Simulation summary

## amorphous Si3N4 surface with 4.3 NH2 nm⁻² and 4.3 NH nm⁻², reaction [C4H7O2]* + HfCp(NMe2)3 → NMe2* + [C4H7O2]Hf(C5H5)(NMe2)2 (HfCp(NMe2)3 = (cyclopentadienyl)tris(dimethylamido)hafnium) at a full inhibitor layer of butanoic acid (bound by nPrCOOH + NH2* → C4H7O2* + NH3; 4.3 per nm²), in-plane cell area 1.16 nm²
optB88-vdW//r2SCAN+rVV10 results
remark: not checked against measurements; from a constrained structure, not a true saddle; its edge-sharing tetrahedra may be unusually reactive; one patch of a glass that a learned potential made; the slab has a lower form
transition-state energy relative to the separated reactants: 5.74 eV
barrier height measured from the adsorbed state: 6.91 eV